- Mo [Im-3m], ordered alloy with Rh substituting for 1 of 16 Mo atoms, neutral Mo15Rh supercell, space group Pm-3m, uniaxial tension along [100], transverse stresses relaxed: DFT-r2SCAN volume change (at 1% tensile strain) 0.4 %, volume change (at 2.5% tensile strain) 1.1 %, volume change (at 5% tensile strain) 2.2 %, volume change (at 7.5% tensile strain) 3.2 %, volume change (at 10% tensile strain) 4.0 %, volume change (at 11.2% tensile strain) 4.2 %
- low-cristobalite SiO2(101) carrying 4.9 single (Q³) SiOH groups per 100 Å², reaction O-H* + Ge2H6 → O-GeH3* + GeH4 (first ligand exchange; GeH3 = germyl), A_cell = 1.63 nm²: rev-vdW-DF2//r2SCAN+rVV10 (remark: not checked against measurements) adsorption energy before reaction (negative if bound) -0.32 eV, reaction energy (from the separated reactants to the separated products) 0.03 eV, reaction energy (from the separated reactants to the separated products, at the best site found) -0.05 eV, reaction energy (from the separated reactants to the adsorbed products, before desorption) -0.17 eV, desorption energy of the gaseous product 0.20 eV
- zinc-blende SiC, substitutional B on the C site paired with substitutional P on the Si site, 3C polytype, charge +1, spin 1/2, about Cs symmetry, nucleus: C with 4 Si at 1.88 to 1.91 Å, 3.07 Å from the atom with the most spin, mean of 2 alike: DD-PBE0 on HSE06 geometries (remark: probably depends on the cell's size) isotropic ¹³C hyperfine coupling a 14.1 MHz, axial ¹³C hyperfine coupling b (A∥ = a + 2b) 8.89 MHz, net spin on the atom (in its Voronoi cell) 0.082 electrons
- dissociation of BHN(C(CH3)(NCH3))(CH3)* into Me-amd* and BH* on Ru(10-11), Me-amd: N,N'-dimethylacetamidinate: RPBE//rev-vdW-DF2 (remark: not checked against measurements) reaction energy (each species adsorbed separately) -0.12 eV